Computed values

W at the hcp Ru (21-31) twin grain boundary, solute swapped for a Ru atom 0.9 Å from the plane of the boundary, one per 0.93 nm² of boundary area | DFT-r2SCAN (remark: this method missed its lab check) | impurity segregation energy with respect to the substitutional position in bulk Ru (negative = attractive) -0.03 eV